Computed values

Q: What does r2SCAN meta-GGA give for MgFe2P2 [#139]?
A: The magnetic moment is 0.00 μB per atom.

Q: What does r2SCAN+D4 give for Sb(SeO3)F [#11]?
A: The magnetic moment is 0.00 μB per atom.

Task: estimate the r2SCAN meta-GGA result for LiMg2AgIn2 [#51].
Answer: magnetic moment 0.00 μB per atom

Q: What does HSE06 hybrid DFT give for 3C-silicon carbide [#216]?
A: The magnetic moment is 0.00 μB per atom.

Task: estimate the r2SCAN+rVV10 result for CsTiOF3 [Pmmm].
Answer: magnetic moment 0.00 μB per atom

Q: What does r2SCAN+rVV10 give for LuScW2N6 [Cm]?
A: The magnetic moment is 0.00 μB per atom.

Task: estimate the r2SCAN meta-GGA result for Li3N-type sodium nitride.
Answer: magnetic moment 0.00 μB per atom

Task: estimate the HSE06 hybrid DFT result for LiSbSe2 [Fdd2].
Answer: magnetic moment 0.00 μB per atom